Q: What does non-SCC DFTB (tight binding) give for silica (Cc) (+4.5% shear strain between [010] and [001]) (remark: doubtful: this method may have relaxed the cell to another structure than the given one)?
A: The energy relative to the unstrained cell is 0.404 meV/atom and the shear stress is 1.190 GPa.

Q: What does SG4 give for calcium orthostannate (Fddd) (on the lattice of Sr2SnO4)?
A: The calculated band gap is 2.2 eV.
When unstrained Ca2SnO4 (Pbam) is measured, the band gap is 5.05 eV.